Crystal; Case; Functional; Remark; Result
amorphous In-Ga-Zn oxide (In:Ga:Zn = 1:2:1); "O atom (bonded to 2 In and 1 Ga; 2.96 Å from the defect) at an O vacancy (charge 0; the missing O was bonded to 3 In and 1 Ga; nearest metals In at 1.3 Å, Ga at 2.0 Å, In at 2.4 Å, In at 2.5 Å and Zn at 3.1 Å)"; r2SCAN meta-GGA; "such values missed their lab check; a learned potential made the glass"; "¹⁷O C_Q 5.77 MHz; quadrupolar asymmetry parameter ηQ 0.33"
non-crystalline Al2O3 with 7.2 surface OH groups per square nanometer; "reaction O-[C2H6ClSi]* + MoCl5 → O-MoCl4* + [C2H6ClSi]Cl at a full inhibitor layer of dichlorodimethylsilane (bound by SiMe2Cl2 + H* → SiC2H6Cl* + HCl; 3.6 per nm²), 1.11 nm² slab cell, gas phase at 10 Pa"; transition-state theory on rev-vdW-DF2//r2SCAN+rVV10; "not checked against measurements; from a constrained structure, not a true saddle; one patch of a glass that a learned potential made; the slab has a lower form; with estimated vibrations"; "activation energy for reaction out of the adsorbed state from the Arrhenius equation at 400 °C 3.36 eV; log10 of the rate constant from the adsorbed state in s⁻¹ at 400 °C -14.8; log10 of the reaction probability per impingement at T = 400 °C -28.9"
4H-SiC(0001), with one F on each top Si atom; etch step (*C)3SiF + H(g) → (*C)2SiHF + *C• (H• breaking the Si-C back bond, from the Si side), 0.98 nm² cell; rev-vdW-DF2//r2SCAN+rVV10; "not checked against measurements; on the hexagonally stacked one of this polytype's two terraces"; "reactant adsorption energy (negative if bound) -0.04 eV; ΔE_rxn from isolated reactants to product 0.77 eV"
clean Cu(111); "reaction [C6H6N]* + RuCp2 → C5H5* + [C6H6N]Ru(C5H5) (RuCp2 = bis(cyclopentadienyl)ruthenium) at a full inhibitor layer of aniline (bound by aniline → C6H6N* + ½ H2; 5.4 per nm²), less one molecule per cell,, 1.48 nm² slab cell, gas phase at 10 Pa"; transition-state theory on rev-vdW-DF2//r2SCAN+rVV10; "not checked against measurements; a higher saddle may lie on the way; a lower path may exist; an inhibitor lifts off the surface, over an unknown barrier; from a constrained structure, not a true saddle; with estimated vibrations"; "log10(r_net / s⁻¹) per site at 150 °C, competing reactions neglected -42.9; log10(r_net / s⁻¹) per site at 250 °C, competing reactions neglected -34.7; log10(r_net / s⁻¹) per site at 350 °C, competing reactions neglected -29.0"